[r2SCAN+D3(BJ)] Pt₂VS₄Te₂ [C2/m]: density of states within about 0.2 eV of the Fermi energy = 0.314 states/eV per atom, max. atomic spin moment m_s = 1.596 μB
[BEEF-vdW] Sn₂Co₃Nb₂ [R3m]: density of states within about 0.2 eV of the Fermi energy = 0.981 states/eV per atom, spin polarisation of the electronic states near the Fermi level = -41.64 %, max. atomic spin moment m_s = 1.155 μB
[DFT-r2SCAN] MoSi₄C₅ [R3m], -1% equibiaxial strain in (0001): density of states within about 0.2 eV of the Fermi energy = 0.142 states/eV per atom, strain energy = 4.135 meV atom⁻¹, average in-plane stress (σ_xx + σ_yy)/2 (tensile > 0) = -6.030 GPa
[HSE12s] Cu₄Mg₄ScCa [P1̄]: density of states within about 0.2 eV of the Fermi energy = 0.489 states/eV per atom
[DFT (LDA)] MoV₂S₆ [P6̄m2]: density of states within about 0.2 eV of the Fermi energy = 0.592 states/eV per atom, spin polarisation of the electronic states near the Fermi level = -16.78 %, max. atomic spin moment m_s = 0.382 μB
[r2SCAN-L] ZnPbSn4N2 [P-6m2]: density of states within about 0.2 eV of the Fermi energy = 0.307 states/eV per atom
[DFT-r2SCAN] PdBaSb [P6₃/mmc]: density of states within about 0.2 eV of the Fermi energy = 0.787 states/eV per atom
[DFT-PBEsol] Eu2CuAu3Pb4 [C222]: density of states within about 0.2 eV of the Fermi energy = 1.231 states/eV per atom, spin polarisation of the electronic states near the Fermi level = 73.23 %, max. atomic spin moment m_s = 6.606 μB
[DFT-PBEsol] W₄Ta₅ [P3̄m1]: density of states within about 0.2 eV of the Fermi energy = 0.794 states/eV per atom
[DFT-r2SCAN] Ga₅IrLa [P4/mmm]: density of states within about 0.2 eV of the Fermi energy = 0.291 states/eV per atom
[DFT-HSE06] Bi₂SnCd [P4/mmm]: density of states within about 0.2 eV of the Fermi energy = 0.443 states/eV per atom, ⟨v_F⟩ = 10.64 10⁵ m/s
[DFT-HSE06] Al₆Pd [P4/mmm]: density of states within about 0.2 eV of the Fermi energy = 0.305 states/eV per atom
[DFT-HSE06] ZnPbTe₂ [Amm2]: density of states within about 0.2 eV of the Fermi energy = 0.344 states/eV per atom
[SCAN] InCuIrTi [F4̄3m]: density of states within about 0.2 eV of the Fermi energy = 0.785 states/eV per atom, ⟨v_F⟩ = 3.150 10⁵ m/s
[SCAN+rVV10] Ag7Cd [Fm-3m], on the lattice of Ag7In: density of states within about 0.2 eV of the Fermi energy = 0.276 states/eV per atom
[WC] InCuNiZr [F4̄3m]: density of states within about 0.2 eV of the Fermi energy = 0.443 states/eV per atom, ⟨v_F⟩ = 3.943 10⁵ m/s
[DFT-r2SCAN] Ru4CoNi3 [Imm2], at 5 GPa: density of states within about 0.2 eV of the Fermi energy = 1.016 states/eV per atom, spin polarisation of the electronic states near the Fermi level = 7.25 %, max. atomic spin moment m_s = 1.728 μB
[rVV10] MoWNbSe₆ [Cm], -3% equibiaxial strain in (010): density of states within about 0.2 eV of the Fermi energy = 0.439 states/eV per atom, strain energy = 14.73 meV atom⁻¹, average in-plane stress (σ_xx + σ_yy)/2 (tensile > 0) = -3.857 GPa
[SG4] TaPd6Al [P4/mmm], -1% uniaxial strain along [001]: density of states within about 0.2 eV of the Fermi energy = 0.128 states/eV per atom, strain energy = 0.926 meV atom⁻¹, axial stress under uniaxial loading (tensile positive) = -1.902 GPa
[DFT (LDA)] In₄AgAu₃ [R3]: density of states within about 0.2 eV of the Fermi energy = 0.273 states/eV per atom
[TM] Nb5MoCo4 [P4/mmm], -1.5% biaxial strain in the (001) plane: density of states within about 0.2 eV of the Fermi energy = 1.208 states/eV per atom
[DFT-r2SCAN] Al₄RhCo₂ [R3̄m]: density of states within about 0.2 eV of the Fermi energy = 0.600 states/eV per atom
[DFT-PBEsol] Ag2CuAu3 [P3m1]: density of states within about 0.2 eV of the Fermi energy = 0.298 states/eV per atom
[DFT (LDA)] TlCuGa2Te4 [I-42m]: density of states within about 0.2 eV of the Fermi energy = 0.551 states/eV per atom